When NbIrSi (Pnma) is calculated with DFT (r2SCAN), the per cent change in a-axis length for a unit-cell volume change of 1 per cent is 0.36, the axial strain εb (%) at a volume strain of 1% is 0.36 and the Δc/c0 in percent at a ΔV/V0 of 1% is 0.29.

We ran DFT (r2SCAN) on Yb4Mg3H14 (P-62m) and found that its per cent change in a-axis length for a unit-cell volume change of 1 per cent is 0.31 and its Δc/c0 in percent at a ΔV/V0 of 1% is 0.38.